Calculated properties

Calculations on a (0 1 0) slab of triclinic Ni$_{13}$V$_2$ [P-1] (11.4 Å thick film) with HSE06 yield a work function φ of 4.51 eV.